{"compound": "Li-Ba-Al-Bi compound LiBaAlBi2", "space_group": "I-4m2, no. 119", "method": "r2SCAN+rVV10", "electron density-of-states effective mass [m_0]": 0.74, "effective density of states for electrons at T = 300 K [cm⁻³]": 1.6e+19, "splitting between the lowest and second-lowest conduction bands [eV]": 0.02, "hole effective mass mp* [m_0]": 0.14, "hole DOS effective mass [m_0]": 0.54, "NV (300 K) [cm⁻³]": 9.9e+18}
{"compound": "C11H16BrN", "space_group": "P2_1, no. 4", "method": "hybrid DFT (HSE06)", "calculated VBM–CBM gap [eV]": 5.00}
{"compound": "CdMnInCl5 (cadmium manganese indium chloride)", "space_group": "C2/c, no. 15", "method": "r2SCAN+U+rVV10", "hole mass along an axis tilted 6° from [101] [m_0]": 1.4, "hole effective mass along b [m_0]": 4.0, "mh* along [10−1] [m_0]": 15}
{"compound": "RhIrGe2 (rhodium iridium germanide)", "space_group": "P2_1/m, no. 11", "method": "DFT (r2SCAN)", "DOS at EF with SOC [per eV per atom]": 0.48}
{"compound": "Ni-Cu-In compound Ni5CuIn2", "space_group": "Pbam, no. 55", "method": "DFT (r2SCAN)", "average atomic basin volume of nickel from Bader analysis [Å³]": 12.3, "average atomic basin volume of copper from Bader analysis [Å³]": 12.1, "average atomic basin volume of indium from Bader analysis [Å³]": 14.3}
{"compound": "La-Zn-In compound La2ZnIn8", "space_group": "P4/mmm, no. 123", "method": "DFT (r2SCAN)", "ε′(633 nm)": -19, "ε2 at 633 nm": 22}
{"compound": "Na3FeO3", "space_group": "Cc", "method": "r2SCAN+U", "total magnetic moment per atom [μB per atom]": 0.00}
{"compound": "NbRh4In3", "space_group": "I4/mmm", "method": "DFT (r2SCAN)", "ε′(633 nm)": 11, "ε2 at 633 nm": 30}
{"compound": "C6H7IO3", "space_group": "P2_1, no. 4", "method": "r2SCAN+rVV10", "effective mass of electrons [m_0]": 3.20}
{"compound": "Zr-Sn compound Zr3Sn", "space_group": "Cmcm, no. 63", "method": "DFT (r2SCAN)", "abs. cross section per particle volume (small sphere in water, 400–700 nm) [μm²/μm³]": 15, "abs. cross section per particle volume (small sphere in water, 700–1350 nm) [μm²/μm³]": 5.2}
{"compound": "AcHfIrO6", "space_group": "P312", "system": "193Ir Mössbauer spectrum", "method": "DFT (r2SCAN)", "isomer shift at Ir nuclei with respect to a metallic Ir absorber [mm/s]": -0.20}
{"compound": "TlCoFeF6", "space_group": "P-1", "method": "r2SCAN+U", "formation energy from the elements [eV atom⁻¹]": -2.40}
{"compound": "BaY2S4 (barium yttrium sulfide)", "space_group": "Pnma, no. 62", "method": "r2SCAN+rVV10 shifted to the HSE06 gap", "refractive index n (λ → ∞)": 2.33, "ε∞": 5.43, "optical constant n at 589 nm": 2.45, "static electronic birefringence": 0.044, "Δn(589 nm)": 0.055, "direct absorption edge (α = 1 μm⁻¹) [eV]": 3.44}
{"compound": "NaBaGaSe3 (sodium barium gallium selenide)", "space_group": "Pnma, no. 62", "method": "r2SCAN+rVV10", "electron effective mass along b [m_0]": 0.47, "electron effective mass along c [m_0]": 0.65, "electron effective mass me* along the a direction [m_0]": 0.84}
{"compound": "Pd-Zn-Bi compound Pd8Zn2Bi", "space_group": "C2/m, no. 12", "method": "DFT (r2SCAN)", "DOS at EF with SOC [per eV per atom]": 0.35}
{"compound": "Ca9CdO10", "space_group": "C2/m", "method": "DFT (r2SCAN)", "number of 4d electrons per cadmium atom in filled states": 10, "normalized first moment of the occupied Cd 4d projected density of states about the VBM [eV]": -6.37, "number of 2p electrons per oxygen atom in filled states": 5.4, "normalized first moment of the occupied O 2p projected density of states about the VBM [eV]": -1.09}